{"formula": "gas-phase reaction Ba(dmamp)2 → Ba(dmamp) + dmamp", "case": "dmamp: 1-dimethylamino-2-methyl-2-propoxo", "xc": "PBE0-D3(BJ)", "remark": "not checked against measurements", "bond dissociation energy at 298 K (as an enthalpy) [kJ/mol]": 400.7, "ΔS_rxn at 298 K and 1 bar [J/(mol K)]": 217}